Simulation summary

Task: estimate the r²SCAN result for LiInI (I4/mmm).
Answer: net spin moment 0.00 μ_B/atom

Task: estimate the LDA result for YIrC (P4₂/mmc).
Answer: net spin moment 0.00 μ_B/atom

Task: estimate the r2SCAN+rVV10 result for titanium dioxide(H).
Answer: net spin moment 0.00 μ_B/atom

Q: What does r2SCAN+rVV10 give for PbBrCl (P4/nmm)?
A: The net spin moment is 0.00 μ_B/atom.

Q: What does r²SCAN give for SrSn3 (I4mm)?
A: The net spin moment is 0.00 μ_B/atom.

Task: estimate the r2SCAN+rVV10 result for K₂Ga₃Se₄ (P-6m2).
Answer: net spin moment 0.00 μ_B/atom

Task: estimate the r²SCAN result for KTaSiO₅ (Cm).
Answer: net spin moment 0.00 μ_B/atom

Q: What does r²SCAN give for Cu₃S₂ (Pn-3m)?
A: The net spin moment is 0.00 μ_B/atom.